At the r2SCAN with HSE06 band edges level, a vacancy on the Ge sublattice in orthorhombic Ca2Ge (remark: further charges may be stable) shows a transition level above valence band (+2/+1) of 0.35 eV, a transition level below conduction band (+2/+1) of 0.39 eV, a transition level above valence band (+1/0) of 0.58 eV and a transition level below conduction band (+1/0) of 0.16 eV.